Simulation summary

ωB97M-V//ωB97X-D3(BJ) predicts that the gas-phase silylation Hf(N(CH3)2)3Cp + SiH4 → Hf(N(CH3)2)2(SiH3)Cp + HN(CH3)2 (remark: not checked against measurements) has a 298 K reaction enthalpy of 75.7 kJ mol⁻¹, a ΔG_rxn (100 °C, 1 bar) of 63.1 kJ mol⁻¹, a ΔG_rxn (200 °C, 1 bar) of 59.6 kJ mol⁻¹, a ΔG_rxn (300 °C, 1 bar) of 56.1 kJ mol⁻¹ and a ΔG_rxn (400 °C, 1 bar) of 52.6 kJ mol⁻¹.
r2SCAN+rVV10 on r2SCAN geometries predicts that cleavage through a sheet of Ag on Cu sites in the (111) plane of copper [Fm3̄m, No. 225] (18.09 Ag atoms/nm² (1 per primitive in-plane cell), charge-neutral supercell, cleaved between atomic layers 2.06 Å apart) (remark: not checked against measurements) has a relaxed work of separation W_sep (both surfaces combined) of 2.72 J/m2.